Crystal  Functional  Remark  Result
MgTe(101̄0) (P6₃mc)/CsPbBr₃(010) (Pnma) interface  r2SCAN+rVV10  -  ideal work of separation (W_sep) 0.511 J/m²; shortest interatomic distance across the interface 2.56 Å; dipole potential step across the interface 0.335 eV
K(110) (Im3̄m)/CaF₂(110) (Fm3̄m) interface, coincidence cell 3  r2SCAN+rVV10  this method failed a lab check: work of separation  ideal work of separation (W_sep) 0.368 J/m²